According to SevenNet-0 (machine-learned potential), Sn$_{2}$Ni$_{2}$CuAg$_{3}$ in P$\bar{4}$m2 ((001) biaxial strain, ε = -1.6%) has an E(ε) − E(0) of 1.989 meV/atom and an average in-plane stress (tensile positive) of -1.338 GPa.
At the r2SCAN meta-GGA level, Ti$_{4}$LiTlO$_{8}$ in F$\bar{4}$3m shows a net spin moment of 0.13 Bohr magnetons per atom.
At the DFT (PBEsol) level, ordered AlAs$_{0.5}$Sb$_{0.5}$ in P$\bar{4}$m2 shows an average volume per atom of 25.9 Å³/atom.
According to r2SCAN meta-GGA, Sc$_{5}$GaN$_{6}$ in Amm2 ((001) biaxial strain, ε = -1%) has a distance from Sc to its farthest first-shell neighbor of 2.226 angstrom and a lattice strain Δd/d$_{0}$ of the (001) planes of 1.071 %.
At the SevenNet-l3i5 (machine-learned potential) level, ordered Zr$_{0.25}$Hf$_{0.75}$Si$_{2}$ in Cm shows an average volume per atom of 16.5 Å³/atom.
At the r2SCAN meta-GGA level, B2 W$_{0.5}$Mo$_{0.5}$ in Pm$\bar{3}$m shows a K$_{0}$ of 304 GPa.
According to r2SCAN meta-GGA, CrNb$_{3}$N$_{4}$ in Imm2 ((010) biaxial strain, ε = -0.5%) has an average volume per atom of 10.1 Å³/atom.
According to r2SCAN meta-GGA, Ni$_{5}$Pd$_{3}$Ge$_{2}$Si$_{2}$ in P3m1 has a DOS within ~0.4 eV of E$_{F}$ of 0.413 states/eV per atom.
At the DFT (PBE) level, ordered ZrS$_{0.75}$Se$_{0.25}$Te in P3m1 (remark: doubtful: it includes the strain energy of another functional's geometry) shows an E$_{form}$ of -1.28 eV/atom.
According to PET-OMat-S (machine-learned potential), Eu$_{3}$PBi in P$\bar{6}$m2 has an average volume per atom of 40.0 Å³/atom.
According to DFT (PBE), VNbO4 in I-4m2 has a DOS within ~0.2 eV of E$_{F}$ of 0.542 states/eV per atom, a DOS spin polarization near E$_{F}$ of 89.66 % and a maximum spin magnetic moment on a single atom of 1.641 μ_B.
At the r2SCAN meta-GGA level, ordered Rb$_{0.5}$K$_{0.5}$H$_{2}$N in Pm shows a theoretical E$_{gap}$ of 2.78 eV.
According to PBE0@PBE, a free-standing 2D crystal of Sn$_{3}$ZrS$_{8}$ (ε$_{yy}$ = +1.5%, other strain components zero, y in-plane and ⊥ shortest lattice vector) has a theoretical minimum vertical band gap of 2.775 eV.
According to HSE06@PBE, TaAlCa$_{2}$O$_{6}$ in P4/mmm has a theoretical E$_{gap}$ of 3.60 eV.
At the DFT (PBEsol) level, Pb$_{3}$La in Pm$\bar{3}$m shows a theoretical E$_{gap}$ of 0.00 eV. Experimentally, it has a band gap of 0 eV (Cu3Au type, a metal, no gap).
According to LAK, Sn$_{3}$InAu in Cc ([001] axis strained by -1.5%, remaining dimensions unchanged) has a DOS within ~0.2 eV of E$_{F}$ of 0.353 states/eV per atom.